Computed values

## initial complex of TiH2I2 with BH3 on the gas-phase ligand-exchange pathway to TiH3I + BH2I, singlet
ωB97X-D3(BJ) results
distance between the Ti and I atoms whose bond is broken in the reaction: 2.51 angstrom
Mayer bond order of the Ti–I bond broken in the reaction: 1.27
distance between the B and H atoms whose bond is broken in the reaction: 1.28 angstrom
Mayer bond order of the B–H bond broken in the reaction: 0.63
Ti–H separation for the bond created by the reaction: 1.88 angstrom
Ti-H Mayer bond order (bond formed by the reaction): 0.34